First-principles data

## rhombohedral AlLuO₃ (R3c)
r2SCAN results
net magnetization: 0.00 μB per atom

## hexagonal AlLuZn (P6₃mc)
r2SCAN results
net magnetization: 0.00 μB per atom

## LaPtPb (P-62m)
PBE results
net magnetization: 0.00 μB per atom

## tetragonal BiIO₃Ra₂ (P4/nmm)
r2SCAN+rVV10 results
net magnetization: 0.00 μB per atom

## monoclinic Al₄MoTi₄ (P2/m)
r2SCAN results
net magnetization: 0.00 μB per atom

## tetragonal CsF₁₀Fe₃ (P4/mmm)
r2SCAN+U results
net magnetization: 0.00 μB per atom

## BC8N (P3m1)
r2SCAN+rVV10 results
net magnetization: 0.00 μB per atom

## trigonal Ge₂O₆Pb (P3̄1m)
r2SCAN results
net magnetization: 0.00 μB per atom

## monoclinic Al₃Co₂F₁₅ (P2/m)
r2SCAN+U results
net magnetization: 0.00 μB per atom

## tetragonal GaHfTe (P4/nmm)
PBE results
net magnetization: 0.00 μB per atom

## elpasolite Cs2LiYCl6 (Fm-3m)
PBE results
net magnetization: 0.00 μB per atom

## SmMgN2S (P4/nmm)
r2SCAN+rVV10 results
remark: 4f moments left out
net magnetization: 0.00 μB per atom

## orthorhombic F₄MnNi (P2₁2₁2)
r2SCAN+U results
net magnetization: 0.00 μB per atom

## NaGd5S8 (I-4)
PBE results
net magnetization: 0.50 μB per atom

## OsAl2 (I4/mmm)
PBE results
net magnetization: 0.00 μB per atom

## CsNiSb (Pnma)
r2SCAN results
net magnetization: 0.00 μB per atom

## tetragonal EuO₇RbTa₂ (P4/mmm)
r2SCAN results
net magnetization: 0.55 μB per atom

## cubic K₂O₆TcW (Fm3̄m)
r2SCAN+U results
net magnetization: 0.00 μB per atom

## orthorhombic CFe₈Ga₂ (Cmmm)
r2SCAN results
remark: the magnetic order is undecided
net magnetization: 0.93 μB per atom

## tetragonal Fe₆PSi (P4/mmm)
PBE results
net magnetization: 1.19 μB per atom

## monoclinic Al₂MgO₄ (P2/c)
r2SCAN results
net magnetization: 0.00 μB per atom

## orthorhombic NiPtTaTe₂ (Pnma)
r2SCAN+rVV10 results
net magnetization: 0.00 μB per atom

## hexagonal Si₃Y₅ (P6₃/mcm)
r2SCAN results
net magnetization: 0.00 μB per atom

## rhombohedral Cr₂Mn₃Se₆ (R3̄)
r2SCAN results
net magnetization: 0.00 μB per atom